Calculations on MoO₈Ta₂ [Cmm2, #35] (shear strain of +6.75% between the [010] and [001] directions) with PET-OMat-S (machine-learned potential) yield a stress in shear of 3.621 GPa.